| Formula | Symmetry | Theory | Remark | ΔEf [eV/atom] |
|---|---|---|---|---|
| MnN2O2 | No. 164 | RPA@r2SCAN | - | -1.0 |
| AgCu2GaTe4 | I-42m | r²SCAN | - | -0.2 |
| WPt2SSe5 | P3m1 | r²SCAN | doubtful: it includes the strain energy of another functional's geometry | -0.4 |
| YAlTa2O8 | No. 82 | GGA-PBEsol | - | -3.1 |
| AgZn5 | No. 189 | HSE | - | 0.0 |
| Sc5In3 | No. 65 | GGA-PBEsol | - | -0.4 |
| Cs2PbCl5Br | No. 107 | PET-MAD-S 1.6 (machine-learned potential) | - | -1.6 |
| Sr2HfBiO6 | No. 14 | r²SCAN | doubtful: it includes the strain energy of another functional's geometry | -2.8 |
| CSe2 | P-3m1 | MS0 | doubtful: it includes the strain energy of another functional's geometry | 1.6 |
| Ta2Ru2SiGe | No. 6 | GGA-PBEsol | - | -0.3 |
| Ag2CdPbO4 | P2/m | r2SCAN+rVV10 | doubtful: it includes the strain energy of another functional's geometry | -0.8 |
| CoNiGe2Si2 | R3m | LDA | doubtful: it includes the strain energy of another functional's geometry | -0.4 |